Compound, System, Functional, Remark, Result
interstitial H in amorphous Ga-Zn oxide (Ga:Zn = 1:5), "150-atom sample no. 1, Fermi level at the conduction band minimum, against ½H2", r²SCAN, "a learned potential made the glass; the activation energy is too high, to judge by measurements", "formation plus migration energy for long-range diffusion, from the lowest-energy site, charge state +1 0.27 eV"
"V_O defect in amorphous In-Ga-Zn oxide, In/Ga/Zn = 3/2/1", "174-atom sample no. 1, Fermi level at the conduction band minimum, against ½O2", HSE, a learned potential made the glass; not checked against measurements, "formation plus migration energy for long-range diffusion, from the lowest-energy site, charge state +2 3.58 eV"